TS of the ligand exchange MoCl₄(g) + Si₂H₆(g) → MoHCl₃(g) + SiH₃SiH₂Cl(g), triplet channel
functional: ωB97X-D3(BJ)
d(Mo–Cl) of the breaking bond: 2.46 angstrom
Mayer bond index of the breaking Mo···Cl bond: 0.66
d(Si–H) of the breaking bond: 1.71 angstrom
Mayer bond index of the breaking Si···H bond: 0.36
r_Mo–H (forming bond): 1.72 angstrom
Mayer bond order of the forming Mo-H bond: 0.57